First-principles data

Formula	Symmetry	Method	Result
CuCrW2O8	C2/c	r2SCAN+U shifted to the HSE06 gap	refractive index in the long-wavelength limit 2.76; clamped-ion dielectric permittivity ε(∞) 7.61; index of refraction at 589 nm 3.53; optical birefringence (λ → ∞) 0.296; refractive-index anisotropy at 589 nm 0.824; optical absorption edge at 1 μm⁻¹ (direct transitions only) 1.76 eV
Pb3SI3Br	P21/m	r2SCAN+rVV10	mean Pb Bader volume 26.8 Å^3; mean S Bader volume 26.7 Å^3; mean I Bader volume 45.0 Å^3; mean Br Bader volume 36.3 Å^3
LiAu5	Cmmm	r²SCAN	absorption cross section per unit volume of a small sphere in water from 400 to 700 nm 29 μm²/μm³; absorption cross section per unit volume of a small sphere in water from 700 to 1350 nm 2.4 μm²/μm³
Cs2Cu3PdF12	R-3m	r²SCAN	shortest Cu–F distance 1.90 Å; shortest Pd–F distance 1.94 Å; shortest Cs–F distance 3.11 Å
Sr4MnF10	I4/m	HSE06	computed band gap 6.64 eV
IrPdGe2	Pmc21	r²SCAN	Bader partial charge averaged over Ir sites -0.66 e; Bader partial charge averaged over Pd sites -0.34 e; Bader partial charge averaged over Ge sites 0.50 e
Mo2O3(PO4)2	P21/m	r²SCAN	shortest P–O distance 1.49 Å; shortest Mo–O distance 1.66 Å
LaSe3	Cmcm	r2SCAN+rVV10	distance between nearest selenium atoms 2.84 Å; shortest La–Se distance 2.98 Å
GdNi2GeSi	I4mm	r²SCAN	5d orbital population per Gd atom (occupied states) 2.3; gadolinium 5d band centre (filled states only, Fermi level at zero) -2.88 eV; 4f orbital population per Gd atom (occupied states) 7.0; gadolinium 4f band centre (filled states only, Fermi level at zero) -5.07 eV; 3d orbital population per Ni atom (occupied states) 8.9; nickel 3d band centre (filled states only, Fermi level at zero) -2.20 eV
Pt6Cu5Ga	Immm	r²SCAN	ρ × λ (worst axis) 10.4 ×10⁻¹⁶ Ω m²
FePt9Al2	P4/mmm	r²SCAN	shortest Fe–Pt distance 2.75 Å; shortest Pt–Al distance 2.75 Å; distance between nearest platinum atoms 2.75 Å
CsHg2PuCl8	P-1	r2SCAN+rVV10	electron band mass 6.00 mₑ